DFT results

the reaction BF* → B* + F* on Mo(110) / r2SCAN+rVV10//rev-vdW-DF2 (remark: the same calculation in rev-vdW-DF2 missed its lab check) / activation energy (Ea) relative to the adsorbed reactant state: 1.48 eV
bond scission of adsorbed RuO(OH) that gives RuO2* and H* on ruthenium (0001) / rev-vdW-DF2 (remark: this method missed its lab check) / activation energy (Ea) relative to the adsorbed reactant state: 0.99 eV